Computed values

r²SCAN predicts that Sc6WO12 (R-3) has a calculated hydrostatic band-gap deformation potential (∂E_g/∂ ln V) of -0.54 eV and a pressure coefficient of the energy gap (dE_g/dp) of 3.0 meV per GPa.
r2SCAN+U gives Mg3Nb2O8 (C2/c) a calculated hydrostatic band-gap deformation potential (∂E_g/∂ ln V) of -1.13 eV, a pressure coefficient of the energy gap (dE_g/dp) of 7.9 meV per GPa and a calculated hydrostatic deformation potential of the lowest direct gap (dE_g^dir/dlnV) of -1.18 eV.
r²SCAN predicts that Zr3WN6 (Cmc2_1) has a calculated hydrostatic band-gap deformation potential (∂E_g/∂ ln V) of 2.46 eV, a pressure coefficient of the energy gap (dE_g/dp) of -13.3 meV per GPa and a calculated hydrostatic deformation potential of the lowest direct gap (dE_g^dir/dlnV) of 3.09 eV.
r²SCAN predicts that brownmillerite Sr2In2O5 (Ima2) has a calculated hydrostatic band-gap deformation potential (∂E_g/∂ ln V) of -1.41 eV, a pressure coefficient of the energy gap (dE_g/dp) of 12.8 meV per GPa and a calculated hydrostatic deformation potential of the lowest direct gap (dE_g^dir/dlnV) of -1.41 eV.